Formula	Symmetry	Case	Method	Remark	Result
Co3Si	P6_3/mmc	+1.2% uniaxial deformation along [0001]	DFT (r2SCAN)	-	density of states N(E) averaged over approximately EF ± 0.2 eV 0.911 states/eV per atom; ΔE vs. the undeformed cell 2.110 meV per atom; uniaxial stress (tension positive) 5.398 GPa
RuMnTiHf	P4mm	-	r²SCAN+SOC	-	density of states N(E) averaged over approximately EF ± 0.2 eV 0.553 states/eV per atom; maximum site-projected spin moment 1.524 μB; largest magnitude of the atomic orbital moment μL 0.023 μB
AgRuO4	I-4	-	DFT (r2SCAN)	doubtful: it relaxed to a cell whose proportions differ from the given one's by over 8%	density of states N(E) averaged over approximately EF ± 0.2 eV 0.539 states/eV per atom; spin polarisation in the vicinity of the Fermi level 90.69 %; maximum site-projected spin moment 0.477 μB
V3NbTa	Cm	under 6 GPa	HSE12s	-	density of states N(E) averaged over approximately EF ± 0.2 eV 0.968 states/eV per atom
C54-titanium disilicide	-	-	MS-PBEl	-	density of states N(E) averaged over approximately EF ± 0.2 eV 0.353 states/eV per atom
Ag8ScZr	P4/m	-	DFT (PBEsol)	-	density of states N(E) averaged over approximately EF ± 0.2 eV 0.231 states/eV per atom
Ga2Rh3Ca	P6/mmm	-	LDA (VWN)	doubtful	density of states N(E) averaged over approximately EF ± 0.2 eV 0.516 states/eV per atom
Pd4AuIn	C2/m	at 6 GPa	vdW-DF-cx	-	density of states N(E) averaged over approximately EF ± 0.2 eV 0.470 states/eV per atom